Computed values

According to r²SCAN, substitutional Al on the Y site (Al_Y) in cubic Y2O3 (Ia-3, no. 206) (on the 8a site with 6 O neighbours at a mean 2.28 Å) (remark: this charge state isn't settled) has a nearest-neighbour Al–O distance, charge state +3 of 1.77 angstrom and a Δr(Al) from the lattice site, q = +3 of 0.63 angstrom.